Simulation summary

[MACE-MPA-0 (machine-learned potential)] monoclinic MgZn2S3 (space group Cc, #9), (010) surface plane, t_film = 17.2 Å: surface formation energy = 0.50 J m-2
[PBE] monoclinic Sc5InN6 (space group C2/m, #12), (010) surface plane, t_film = 14.5 Å: surface formation energy = 2.61 J m-2
[r2SCAN] delafossite CuInO2 (space group R-3m, #166), (11-20) surface plane, t_film = 10.1 Å: surface formation energy = 1.07 J m-2
[LDA] trigonal Zr3CN2 (space group P-3m1, #164), (10-10) surface plane, t_film = 8.5 Å (remark: doubtful: it includes the strain energy of another functional's geometry): surface formation energy = 3.15 J m-2
[PBE] rhombohedral ZrTiN2 (space group R-3m, #166), (10-10) surface plane, t_film = 4.5 Å: surface formation energy = 2.54 J m-2
[PBE] rhombohedral Be3HgS2Se2 (space group R3m, #160), (11-20) surface plane, t_film = 5.5 Å (remark: doubtful: it includes the strain energy of another functional's geometry): surface formation energy = 0.28 J m-2
[PET-OMat-S (machine-learned potential)] trigonal Fe2PtNi9 (space group P-3m1, #164), (0001) surface plane, t_film = 18.6 Å: surface formation energy = 2.20 J m-2
[r2SCAN+SOC] orthorhombic ZrNb2 (space group Fmmm, #69), (010) surface plane, t_film = 4.9 Å (remark: doubtful: it includes the strain energy of another functional's geometry): surface formation energy = 1.87 J m-2